La2Co3 (space group Cmce, #64) by PBEsol -> longest distance from La to its first shell of neighbours 3.597 Å